r²SCAN predicts that a neutral O interstitial in Ta4C3 (R3m) (28-atom cell) has a D(E) averaged from about 0.4 eV below to about 0.4 eV above EF of 0.318 states/eV per atom.

r²SCAN predicts that a neutral Pd vacancy in PdSe2 (Pa-3) (24-atom cell) has a D(E) averaged from about 0.4 eV below to about 0.4 eV above EF of 0.554 states/eV per atom.